At the PBEsol on r2SCAN+rVV10 geometries level, an MFM capacitor at V = 0 (film: Pca21 HfO$_2$ (111), both electrodes: Ru (0001)) (6 cation planes thick, hcp Ru strained to fit the film, abrupt single-domain model, polarization counted from cubic fluorite, with 1/2 O removed and 1/2 F added for each outermost cation at its top interface) (remark: not checked against measurements; such voltages were far off in lab checks, mostly with the wrong sign) shows a V$_{bi}$ at D = 0 (top electron barrier minus bottom) of -0.15 V. According to PBEsol on r2SCAN+rVV10 geometries, a polar Pca2_1 HfO$_2$(001) slab between the Ti faces of two TiN(111) electrodes shorted together (8 cation planes thick, rock-salt TiN strained to fit the film, abrupt single-domain model, polarization counted from cubic fluorite, with 1/2 O added and 1/2 H added for each outermost cation at its top interface) (remark: not checked against measurements; such voltages were far off in lab checks, mostly with the wrong sign) has a V$_{bi}$ at D = 0 (top electron barrier minus bottom) of -0.02 V.